First-principles data

SiI3N(CH3)2(ads) → N(CH3)2(ads) + SiI3(ads) on Mo/Si-terminated t-MoSi2(110) by rev-vdW-DF2 → TS N···Si distance (bond cleavage) 3.88 Å, ν‡ (magnitude of the imaginary frequency, fixed slab) 201 cm^-1, q_Bader(ads) at the TS -0.82 e, ZPVE correction to the forward barrier height -0.06 eV